Simulation summary

PBE+D3(BJ) gives W3NbS7Se (Pm) an average volume per atom of 17.9 A^3/atom.

DFT (r2SCAN) gives NbTi9 (P-6m2) (under 5 GPa pressure) an average volume per atom of 16.8 A^3/atom.

DFT (PBE) gives AlIn3Sb4 (P3m1) a compression modulus of 40 GPa.

DFT (r2SCAN) predicts that AgYCs2F6 (Fm-3m) (+3% equibiaxial strain in (110)) (remark: doubtful) has a reciprocal of the direction-averaged inverse hole effective mass of 2.520 m0.

r2SCAN+rVV10 gives zinc-blende SiGe (F-43m) a calculated minimum direct energy gap of 2.485 eV.

DFT (PBEsol) gives zirconium(IV) oxide (Pca21) (-1% equibiaxial strain in (100)) an electron effective mass m* of 1.21 m0.

PET-OMat-S (machine-learned potential) gives SiSn (R-3m) (-1% equibiaxial strain in (11-20)) an average volume per atom of 27.5 A^3/atom.

DFT (PBE) predicts that SnHfCd4O8 (P2/m) (-0.5% equibiaxial strain in (010)) has a longest Cd–neighbour distance in the first coordination sphere of 2.650 Å and a lattice strain perpendicular to the (010) planes of 0.328 %.